Computed values

Formula & Symmetry & System & Functional & Remark & Result \\
\hline
ZnAl₂ & P3̄m1, no. 164 & gallium-for-zinc substitution, -3% equibiaxial strain in (0001) ∥ cubic {111}, replacing 1 in every 9 & PBE & doubtful & density of states within about 0.4 eV of the Fermi level 0.335 states/eV per atom \\
SnSSe & P3m1, no. 156 & neutral tin self-interstitial, 24-atom supercell & r²SCAN+rVV10 & - & largest shift of a host atom 0.298 Å \\
LiPd₂Sn & Fm3̄m, no. 225 & - & r2SCAN & - & density of states within about 0.4 eV of the Fermi level 0.395 states/eV per atom \\
RuGe₂ & Fm3̄m, no. 225 & - & LDA & doubtful: it includes the strain energy of another functional's geometry & formation energy -0.03 eV/atom \\
ordered SnS₀.₂Se₁.₈ & P3m1, no. 156 & antimony-for-selenium substitution (site 8 of 9), site fraction 1/27 & PBE+D3(BJ) & - & substitution energy 1.52 eV \\
BC8 germanium(110) surface & - & hydrogen-terminated film, 9.8 Å thick & r2SCAN & - & ionization energy 4.40 eV \\
ordered InSe₀.₅S₀.₅ & R3m, no. 160 & neutral selenium-on-sulfur antisite defect, 28-atom supercell & PBE+D3(BJ) & - & mean outward shift of the defect site's first shell of neighbours 0.040 Å; largest shift of a host atom 0.044 Å \\
MoGeSi(110) surface & I4mm, no. 107 & 11.6-Å-thick slab & PBE & - & work function 4.19 eV \\